First-principles data

We ran PBEsol+SOC on Ce1 Pt2 Zn3 [P6/mmm] and found that its magnetization M is 0.05 Bohr magnetons per atom.
When Fe1 Mg1 Sn1 [P4/nmm] (spins up-down-up-down) is calculated with TM, the magnetization M is 0.00 Bohr magnetons per atom.